## hexagonal Re in P6₃/mmc, coherent (101̄2) twin boundary
RPBE on r2SCAN geometries results
remark: not checked against measurements
fault energy: 649 mJ/m²

## the intrinsic stacking fault on (111) in a random fcc Cu0.917In0.083 alloy, without segregation
PBEsol on r2SCAN geometries results
remark: the same calculation in r2SCAN missed its lab check
fault energy: 4.7 mJ/m²

## InAs in F-43m, antiphase boundary on (110), after sliding sideways from the ideal structure, with 10×10²⁰ free electrons per cm³
PBEsol on r2SCAN geometries results
remark: not checked against measurements
fault energy: 342 mJ/m²

## (111) planar fault of intrinsic type in a random face-centered cubic Au₀.₇₅Pd₀.₂₅ alloy, no segregation
r²SCAN results
remark: this method missed its lab check
fault energy: 76.0 mJ/m²

## cubic SiC in F4̄3m, (110) antiphase boundary, laterally shifted from the ideal geometry, 3% out-of-plane compression, constant-stress work term included
r²SCAN results
remark: not checked against measurements
fault energy: 2409 mJ/m²

## cubic BAs in F4̄3m, (112) antiphase boundary, averaged over two nonequivalent interfaces
LDA on r2SCAN geometries results
remark: not checked against measurements
fault energy: 726 mJ/m²

## cubic Si in Fd3̄m, (111) ESF
LDA on r2SCAN geometries results
remark: not checked against measurements
fault energy: 20.2 mJ/m²

## cubic ZnS in F4̄3m, (111) nanotwin three interplanar spacings thick, for the two interfaces together
LDA on r2SCAN geometries results
remark: not checked against measurements
fault energy: 15.2 mJ/m²

## the I2 stacking fault on (0001) in a random hcp Ru0.667W0.333 alloy, without segregation
r²SCAN results
remark: this method missed its lab check
fault energy: 287 mJ/m²

## Ru in Fm-3m, intrinsic stacking fault on (111)
LDA on r2SCAN geometries results
fault energy: -602 mJ/m²

## InN in P63mc, I2 stacking fault on (0001)
PBEsol on r2SCAN geometries results
remark: the same calculation in r2SCAN missed its lab check
fault energy: 68.8 mJ/m²

## cubic GaSb in F4̄3m, (111) ISF, 3% tensile strain normal to the plane, including the work done against the constant normal stress
PBEsol on r2SCAN geometries results
remark: not checked against measurements
fault energy: 38.9 mJ/m²

## cubic BN in F4̄3m, (111) nanotwin three interplanar spacings thick, for the two interfaces together
HSE06 on r2SCAN geometries results
remark: not checked against measurements
fault energy: 190 mJ/m²

## Ir in Fm-3m, extrinsic stacking fault on (111)
PBEsol on r2SCAN geometries results
remark: not checked against measurements
fault energy: 364 mJ/m²

## cubic BP in F4̄3m, embedded four-layer slab with hexagonal stacking on (111), for the two interfaces together
PBEsol on r2SCAN geometries results
remark: not checked against measurements
fault energy: 117 mJ/m²

## cubic AlSb in F4̄3m, (110) antiphase boundary, offset in-plane from the ideal structure, free-electron density ne = 2×10²⁰/cm³
HSE06 on r2SCAN geometries results
remark: not checked against measurements; the cell has little or no gap
fault energy: 425 mJ/m²